Computed values

* bare m-HfO2(001) surface, surface Hf atom (bonded to 6 O and H; 1.2 Å below the adsorbate-free surface's top heavy atom) beside intact adsorbed trisilylamine, areal coverage of 0.95 per square nanometer: r²SCAN on r²SCAN+rVV10 geometries (remark: the surface is metastable, as it has a lower form; at best metastable, as a reacted form is lower; a bond of the surface opens) Hf Bader charge (ground state) 2.60 e, QTAIM charge of Hf in the presence of the core hole, including the hole's charge 2.73 e